Simulation summary

Calculations on tetrakis(dimethylamido)hafnium adsorbed on a full inhibitor layer of 1,2-ethanedithiol (bound by ethanedithiol → C2H5S2* + ½ H2; 3.4 per nm²) on bare W(110) surface (cell footprint 1.48 nm²) with r²SCAN+rVV10 yield a shortest hafnium–hydrogen distance, from the molecule to an inhibitor of 3.01 Å, a Hf height of the precursor above the pristine layer's top heavy atom of 3.2 Å and a net Bader charge of the adsorbed molecule of -0.01 e.
Calculations on HfCl4 adsorbed on a full inhibitor layer of benzoic acid (bound by PhCOOH + OH* → C7H5O2* + H2O; 5.0 per nm²) on amorphous HfO₂ with 6.7 OH per 100 Å² of surface (cell footprint 1.19 nm²) with r²SCAN+rVV10 (remark: one patch of a glass that a learned potential made) yield a shortest hafnium–hydrogen distance, from the molecule to an inhibitor of 3.17 Å, a Hf height of the precursor above the pristine layer's top heavy atom of 0.8 Å and a net Bader charge of the adsorbed molecule of 0.00 e.
Calculations on HfCl4 adsorbed on a full inhibitor layer of butanethiol (bound by BuSH → C4H9S* + ½ H2; 5.0 per nm²) on Mo(110), with half a layer of O in threefold hollows (2×1) (1.82 nm² cell) with r²SCAN+rVV10 yield a shortest hafnium–hydrogen distance, from the molecule to an inhibitor of 2.87 Å, a Hf height of the precursor above the pristine layer's top heavy atom of 1.5 Å and a net Bader charge of the adsorbed molecule of 0.00 e.